At the PBEsol level, the (11-20) face of NiGe (#166) (7.0 Å thick) shows a calculated band-gap energy of 0.00 eV.
According to HSE06, a sheet of W3SeS5 has a calculated band-gap energy of 2.43 eV.
At the PBEsol level, an atomically thin sheet of Pt2SnS2Se4 (#5) (1L nanosheet) (remark: doubtful) shows a conduction-band effective mass of 0.66 m₀.
At the MACE-MPA-0 (machine-learned potential) level, the (010) face of CrCsCl3 (#12) (7.1 Å thick) (remark: not the ground state) shows a γ_surf of 0.15 J m-2.